Computed values

amorphous AlOF, reaction Al* + F* + Hacac(g) → Al(acac)* + HF(g) at a top Al atom (originally bonded to 4 F and 2 O), in a rebuilt form of the surface, 1.39 nm² cell by HSE06-D3(BJ)//r2SCAN+rVV10 (remark: not checked against measurements; one site of one small amorphous model) -> reaction energy of the ligand's uptake -1.10 eV
HfO$_{2}$(-111) (monoclinic, fluorinated surface, 18.3 F/nm²), reaction Hf(C2H5)2* + F* + Zn(C2H5)2(g) → Hf(C2H5)3* + ZnF(C2H5)(g) at a top Hf atom (originally bonded to already come out onto the surface, 6.3 Å from its site, and has 6 F), rebuilt surface, 1.31 nm² simulation cell by RPBE//r2SCAN+rVV10 (remark: not checked against measurements; the surface has many rebuilt forms, and lower ones may exist; the surface is metastable, as it has a lower form) -> reaction energy of the ligand's uptake 1.51 eV
HfO$_{2}$(-111) (monoclinic, fluorinated surface, 18.3 F/nm²), reaction Hf* + F* + H2(g) → HfH* + HF(g) at a top Hf atom (originally bonded to already come out onto the surface, 6.3 Å from its site, and has 6 F), rebuilt surface, 1.31 nm² simulation cell by rev-vdW-DF2//r2SCAN+rVV10 (remark: not checked against measurements; the surface has many rebuilt forms, and lower ones may exist; the surface is metastable, as it has a lower form) -> reaction energy of the ligand's uptake 2.33 eV
fluorinated β-Ga$_{2}$O$_{3}$(010) with 11.6×10¹⁴ F/cm², reaction GaCl2* + F* + SiCl4(g) → GaCl3* + SiFCl3(g) at a top Ga atom (originally bonded to 3 F and 2 O), lateral cell area of 1.37 nm² by HSE06-D3(BJ)//r2SCAN+rVV10 (remark: not checked against measurements; a state may be metastable; the surface is metastable, as it has a lower form) -> reaction energy of the ligand's uptake -0.17 eV
fluorinated (110) surface of rutile SnO$_{2}$ bearing 9.3 F atoms per nm², reaction Sn(acac)* + F* + Hacac(g) → Sn(acac)2* + HF(g) at a top Sn atom (originally bonded to 5 O and 1 F), lateral cell area of 1.29 nm² by RPBE//r2SCAN+rVV10 (remark: not checked against measurements; a state may be metastable; sensitive to the slab's thickness) -> reaction energy of the ligand's uptake 2.26 eV
(-111)-oriented β-ZrF$_{4}$ surface, reaction Zr(acac)3* + F* + Hacac(g) → Zr(acac)4* + HF(g) at a top Zr atom (originally bonded to 6 F), lateral cell area of 1.80 nm² by ωB97M-V//r2SCAN+rVV10 (remark: not checked against measurements; a state may be metastable) -> reaction energy of the ligand's uptake 0.28 eV
α-AlF$_{3}$(01-12) with one extra AlF$_{3}$ formula unit, reaction Al(PMe3)* + PMe3(g) → Al(PMe3)2* at the added Al atom (originally bonded to 5 F), lateral cell area of 1.92 nm² by rev-vdW-DF2//r2SCAN+rVV10 (remark: not checked against measurements; a state may be metastable) -> reaction energy of the ligand's uptake -1.37 eV
(10-14) MnCl$_{2}$ surface, reaction Mn* + pyridine(g) → Mn(py)* (py = pyridine) at a top Mn atom (originally bonded to 5 Cl), lateral cell area of 1.58 nm² by RPBE//r2SCAN+rVV10 (remark: not checked against measurements) -> reaction energy of the ligand's uptake -0.55 eV
CaF2(111), reaction Ca(acac)* + F* + Hacac(g) → Ca(acac)2* + HF(g) at a top Ca atom (originally bonded to 7 F), 1.52 nm² cell by ωB97M-V//r2SCAN+rVV10 (remark: not checked against measurements; crowded by its periodic images) -> reaction energy of the ligand's uptake 0.29 eV
(10-14) MgCl$_{2}$ surface, reaction Mg(OiPr)* + Cl* + iPrOH(g) → Mg(OiPr)2* + HCl(g) at a top Mg atom (originally bonded to 5 Cl), lateral cell area of 1.56 nm² by HSE06-D3(BJ)//r2SCAN+rVV10 (remark: not checked against measurements) -> reaction energy of the ligand's uptake 0.38 eV
fluorinated wurtzite ZnO(10-10) with 11.9 F/nm², reaction Zn(CH3COO)* + F* + CH3COOH(g) → Zn(CH3COO)2* + HF(g) at a top Zn atom (originally bonded to 4 F and 1 O), lateral cell area of 1.34 nm² by r2SCAN+rVV10 (remark: not checked against measurements; the surface is metastable, as it has a lower form) -> reaction energy of the ligand's uptake -0.94 eV
5-coordinated surface site of ScF$_{3}$ (100), reaction ScBr2* + F* + HBr(g) → ScBr3* + HF(g) at a top Sc atom (originally bonded to 5 F), lateral cell area of 1.62 nm² by ωB97M-V//r2SCAN+rVV10 (remark: not checked against measurements; a state may be metastable) -> reaction energy of the ligand's uptake 0.57 eV